Simulation summary

According to HSE06 ΔSCF on r2SCAN geometries, zinc-site copper next to lithium in an interstitial position in zinc oxide ZnO (charge 0, atom: Li with 4 O at 1.86 to 2.17 Å, 1 Cu at 2.20 Å and 3 Zn at 2.44 to 2.61 Å, part of the defect) (remark: such values missed their lab check, which had only other elements) has a Li 1s BE shift referenced to the lithium-on-zinc defect with charge -1 of 0.96 eV. At the r2SCAN ΔSCF level, aluminum-site boron next to aluminum-site lithium in aluminum nitride AlN (charge -2, atom: Li with 4 N at 2.01 to 2.12 Å, part of the defect) (remark: such values missed their lab check, which had only other elements) shows a Li 1s BE shift referenced to the lithium-on-aluminum defect with charge -2 of 0.20 eV, an initial-state term of ΔE_B(Li 1s) (reference: Li on the Al site, defect charge -2) of 0.19 eV and a final-state screening term in ΔE_B(Li 1s) relative to Li_Al(q = -2) of 0.01 eV. At the r2SCAN ΔSCF level, zirconium-site lithium in baddeleyite (O2Zr) (charge -1, atom: Li with 5 O at 1.96 to 2.32 Å, part of the defect) (remark: such values missed their lab check, which had only other elements) shows a Li 1s BE shift referenced to the lithium-on-zirconium defect with charge -3 of 0.37 eV, an initial-state term of ΔE_B(Li 1s) (reference: Li on the Zr site, defect charge -3) of 0.39 eV and a final-state screening term in ΔE_B(Li 1s) relative to Li_Zr(q = -3) of -0.02 eV. At the PBEsol ΔSCF on r2SCAN geometries level, gallium-site indium next to gallium-site lithium in gallium nitride GaN (charge -2, atom: Li with 4 N at 2.00 to 2.04 Å, part of the defect) (remark: such values missed their lab check, which had only other elements) shows a Li 1s BE shift referenced to the lithium-on-gallium defect with charge -2 of -0.04 eV. According to r2SCAN ΔSCF, Li on Ga's site next to S on O's site in β-Ga2O3 (C2/m) (charge +2, on the Ga site with 6 O at 1.94 to 2.07 Å and the O site with 4 Ga at 1.87 to 2.07 Å, atom: Li with 4 O at 1.78 to 2.12 Å, 1 S at 2.30 Å and 2 Ga at 2.58 Å, part of the defect) (remark: such values missed their lab check, which had only other elements) has a Li 1s BE shift referenced to the lithium-on-gallium defect with charge -2 of 1.45 eV, an initial-state term of ΔE_B(Li 1s) (reference: Li on the Ga site, defect charge -2) of 1.88 eV and a final-state screening term in ΔE_B(Li 1s) relative to Li_Ga(q = -2) of -0.43 eV.